- (20-23) OsTa2C surface (P6_3/mmc): r2SCAN surface energy σ 2.65 J/m2
- (11-5) Ti3Sc2Sb2S12 surface (C2/m): r²SCAN+rVV10 (remark: perhaps lowered by a distortion) surface energy σ 0.58 J/m2
- (001) PbPd5Co2SeS surface (I4mm): r2SCAN surface energy σ 0.74 J/m2
- (010) AlSI surface (Pca2_1): r²SCAN+rVV10 surface energy σ 0.10 J/m2
- LuCr2Ga4 (I4/mmm), (110) surface: PBEsol surface energy σ 1.57 J/m2
- Pa3N4 (I-43d), (332) surface: r2SCAN surface energy σ 1.25 J/m2
- Zr3Ti2Fe2Pd4Sn5 (P42/nmc), (001) surface: r2SCAN surface energy σ 1.44 J/m2
- (031) Th2SrH6 surface (Immm): r2SCAN surface energy σ 0.85 J/m2
- (100) Sn13Fe4La3 surface (Pm-3n): r2SCAN surface energy σ 0.74 J/m2
- BiAuO2 (C2/m), (11-1) surface: r2SCAN surface energy σ 0.37 J/m2
- SiF4 (tetrafluorosilane) (I-43m), (411) face: r²SCAN+rVV10 surface energy σ 0.13 J/m2
- (100) CrInO3 surface (Pnma): r2SCAN surface energy σ 1.71 J/m2